DFT (PBE) gives DyIr4Ge2 (space group P42/mnm) a density of 15.26 g/cm³, an energy above competing phases of 40 meV/atom and a states at Fermi level of 0.50 per eV per atom. r2SCAN+U predicts that AlMoO(PO$_{4}$)$_{2}$ (space group P4/ncc, #130) has a largest atomic moment of 0.43 μB, a magnetisation of 0.00 T and a lead of parallel spins over the best other order of -1 meV per magnetic atom. r2SCAN meta-GGA gives LaLuOs4B4 (space group F222) a formation energy of -0.5 eV per atom. PBEsol+U+V predicts that K$_{3}$CoF$_{6}$ (space group Fm$\bar{3}$m, #225) (element: Co) has a mean U by linear response of 7.76 eV, a mean V to the ligands by linear response of 1.95 eV and a d share of the valence-band top by PBEsol+U+V of 20 %. DFT (PBE) gives SrRe$_{4}$Si$_{2}$ (space group Cmmm, #65) (no spin) a volume of 18 Å³ per atom. r2SCAN meta-GGA predicts that Mo5Si3C (space group P63/mcm) has a formation energy of -0.3 eV per atom. r2SCAN meta-GGA predicts that Sr2LuSbO6 (space group P21/c) has a density of 6.87 g/cm³, an energy above competing phases of -83 meV/atom and a cohesive energy of 5.70 eV/atom. Experiment gives Sr2LuSbO6 (cubic, Fm-3m) a density of 6.9 g/cm³. DFT (PBE) predicts that Ag$_{2}$CrO$_{4}$ (space group Fddd, #70) has a net magnetic moment of 0.0 μB per atom. r2SCAN+U gives CrHfF6 (space group I4/mmm) a density of 4.14 g/cm³ and an energy above competing phases of 34 meV/atom. r2SCAN meta-GGA predicts that Ag$_{2}$BiCu$_{2}$Pd$_{2}$O$_{8}$ (space group Fmmm, #69) has a volume of 15 Å³ per atom. HSE06 hybrid DFT gives Ac$_{3}$AlO$_{6}$ (space group Cmc2$_{1}$, #36) a net magnetic moment of 0.0 μB per atom. r2SCAN+rVV10 predicts that Li$_{3}$BaCuSe$_{3}$ (space group Pmm2, #25) has a volume of 20 Å³ per atom.